(-111) facet of monoclinic HfO2 hydroxylated to 2.3 terminal and 2.3 bridging OH sites per nm², band of the torsion of OH bonded to Hf (mixed with the bend of OH bonded to two Hf; one mode per cell) at the reacting site after the step (O)2HfCl2* + H2O → (O)2HfCl(OH)* + HCl (earlier: HfCl4 binds at O-H and loses Cl as HCl, then the grafted group loses Cl as HCl to another O-H), supercell cross-section 1.3 nm² by r²SCAN+rVV10 (remark: not checked against measurements; the product may have lower forms) => infrared intensity I⊥ (per cell, field perpendicular to the surface plane) 15 km/mol
reaction [WO2(C2H4O2)(OH)2(H2O)] + C2H4O2 ⇌ [WO2(C2H4O2)2(OH)2] + H2O in aqueous solution, ligand, in any protonation state: acetate by ωB97M-V/SMD//B3LYP-D4 with 12 explicit outer waters (remark: not checked against measurements, and ωB97M-V/SMD's mean absolute error on binding constants is 1.8 log units) => log_10 K (25 °C) -1.4, standard Gibbs free energy change for the reaction at 25 °C 8.1 kJ mol⁻¹
one adsorbed Pd atom on an Mo(110) substrate by RPBE (remark: the same calculation in r2SCAN+rVV10 missed its lab check on barriers) => Ea for hopping along the fast-diffusion direction 0.390 eV
amorphous InGaZnO4 with 6.9 OH per nm², C atom (bonded to 2 H, O and C) of intact adsorbed EtOH, coverage 0.86 per nm² by r²SCAN ΔSCF on r²SCAN+rVV10 geometries (remark: not checked against measurements; one small patch, and a learned potential made the glass; the surface is metastable, as it has a lower form) => core-level C 1s binding-energy shift (relative to C bonded to 2 H, O and C in gaseous EtOH) -1.20 eV, initial-state part of the C 1s shift (relative to C bonded to 2 H, O and C in gaseous EtOH) 0.39 eV, final-state (screening) part of the C 1s shift (relative to C bonded to 2 H, O and C in gaseous EtOH) -1.59 eV
β-Si3N4(0001) with 6.0 F and 6.0 NH per nm², after replacing 4.0 N per nm² by 3 F each, reaction N(surface) + 3/2 F2(g) → 3 F(surface) + 1/2 N2(g), 1.50 nm² cell by RPBE//r²SCAN+rVV10 (remark: not checked against measurements; a rebuilt layer, which a real surface needn't reach) => mean reaction energy between zero coverage and this coverage -9.89 eV
reaction of [In(H2O)6]³⁺ with C3H3N2⁻ in water to give [In(C3H4N2)(OH)(H2O)4]²⁺ and H2O, ligand, in any protonation state: pyrazole by DLPNO-CCSD(T)/CBS//B3LYP-D4 plus ωB97M-V/SMD solvation with no outer waters (remark: the same calculation in ωB97M-V/SMD missed its lab check; the method's mean absolute error on like measurements is 9.5 log units) => log10 K_assoc at T = 25 °C 24.1
GaN (P63mc) with Mg on 6.25% of the Ga sites (2.7×10²¹ cm⁻³), periodic array of neutral dopants, at the undoped r2SCAN lattice, no spin-orbit coupling by TASK on r²SCAN geometries (remark: the same calculation in HSE06 missed its lab check) => optical effective mass along c of the undoped host in the rigid-band approximation at the same hole concentration 1.37 m_0, rigid-band basal-plane (⊥ c) hole optical mass of the dopant-free host at the same carrier concentration 1.39 m_0
hexagonal La2O3 (P-3m1, no. 164), point defect Sn_{La}, q = -1 by DFT (r2SCAN) (remark: such values missed their lab check, which had only other elements) => initial-state La 3d core-level binding-energy shift relative to the perfect crystal, averaged over 3 atoms 3.7 Å from the defect center -0.12 eV, initial-state La 3d core-level binding-energy shift relative to the perfect crystal, averaged over 2 atoms 3.8 Å from the defect center 0.13 eV, initial-state La 3d core-level binding energy shift relative to the pristine crystal, averaged over 2 atoms at 3.9 Å from the defect center (lower value of 2 inequivalent site types at that distance) -0.13 eV, initial-state ΔEB(La 3d) w.r.t. perfect crystal (one atom at r = 3.9 Å from defect center, higher-valued of 2 site types at this r) 0.12 eV